First-principles data

When monoclinic C7H8N2O (space group P21, monoclinic) is calculated with r²SCAN+rVV10 shifted to the HSE06 gap, the static refractive index n(0) is 1.76, the high-frequency dielectric constant is 3.08, the n at 589 nm is 1.80, the optical birefringence (λ → ∞) is 0.137, the refractive-index anisotropy at 589 nm is 0.151 and the Abbe number is 24.